First-principles data

At the r2SCAN+rVV10 level, Hg3Te2S (space group Cmc2_1) shows a n(Hg 5d) per atom summed over filled states of 10, an occupied Hg 5d band center relative to the Fermi level of -6.91 eV, a n(Te 5s) per atom summed over filled states of 1.9, an occupied Te 5s band center relative to the Fermi level of -11.21 eV, a n(Te 5p) per atom summed over filled states of 4.8 and an occupied Te 5p band center relative to the Fermi level of -2.32 eV.
According to r²SCAN, La2Sc2O5 (space group Imma) has a n(La 5d) per atom summed over filled states of 1.4, an occupied La 5d band center relative to the Fermi level of -4.74 eV, a n(La 4f) per atom summed over filled states of 0.2, an occupied La 4f band center relative to the Fermi level of -3.62 eV, a n(Sc 3d) per atom summed over filled states of 1.3 and an occupied Sc 3d band center relative to the Fermi level of -5.30 eV.
At the r²SCAN level, Y2Pt4Ga3Al (space group P-4m2) shows a n(Y 4d) per atom summed over filled states of 1.9, an occupied Y 4d band center relative to the Fermi level of -2.80 eV, a n(Pt 5d) per atom summed over filled states of 9.0, an occupied Pt 5d band center relative to the Fermi level of -3.89 eV, a n(Ga 4s) per atom summed over filled states of 1.2 and an occupied Ga 4s band center relative to the Fermi level of -7.26 eV.
According to r²SCAN, TlMgGaF6 (space group Imma) has a n(Ga 4p) per atom summed over filled states of 0.6, an occupied Ga 4p band centre relative to the VBM of -3.42 eV, a n(F 2p) per atom summed over filled states of 5.7 and an occupied F 2p band centre relative to the VBM of -1.85 eV.
According to r²SCAN, Pd4CuAl5 (space group P4/mmm) has a n(Pd 4d) per atom summed over filled states of 9.4, an occupied Pd 4d band center relative to the Fermi level of -4.19 eV, a n(Cu 3d) per atom summed over filled states of 9.7, an occupied Cu 3d band center relative to the Fermi level of -4.17 eV, a n(Al 3p) per atom summed over filled states of 2.3 and an occupied Al 3p band center relative to the Fermi level of -4.40 eV.
According to r²SCAN, Sc2Zn3Ge (space group Fmmm) has a n(Sc 3d) per atom summed over filled states of 2.2, an occupied Sc 3d band center relative to the Fermi level of -1.86 eV, a n(Zn 3d) per atom summed over filled states of 9.9, an occupied Zn 3d band center relative to the Fermi level of -7.63 eV, a n(Ge 4s) per atom summed over filled states of 1.5 and an occupied Ge 4s band center relative to the Fermi level of -9.19 eV.
At the r²SCAN level, La4PdGe2 (space group I-42d) shows a n(Ge 4s) per atom summed over filled states of 1.4, an occupied Ge 4s band center relative to the Fermi level of -7.79 eV, a n(Ge 4p) per atom summed over filled states of 3.0 and an occupied Ge 4p band center relative to the Fermi level of -1.57 eV.
According to r²SCAN, LaFeSi (space group P4/nmm) has a n(La 5d) per atom summed over filled states of 2.4, an occupied La 5d band center relative to the Fermi level of -2.11 eV, a n(La 4f) per atom summed over filled states of 0.2, an occupied La 4f band center relative to the Fermi level of -1.69 eV, a n(Fe 3d) per atom summed over filled states of 6.8 and an occupied Fe 3d band center relative to the Fermi level of -2.51 eV.